First-principles data

Task: estimate the HISS result for nitrogen substituting for oxygen in amorphous InGaZnO4 generated with a cooling rate of 270 K/ps (at an O site originally bonded to Ga at 1.87 Å, Zn at 2.03 Å, Zn at 2.05 Å, In at 2.26 Å) (remark: a learned potential made the glass; not checked against measurements, and a related check on crystals missed; a single hole may be bound too weakly; one site in one model).
Answer: transition level below conduction band (+1/0) 1.21 eV, transition level below conduction band (0/-1) 2.04 eV, transition level above valence band (+1/0) 2.21 eV and transition level above valence band (0/-1) 1.38 eV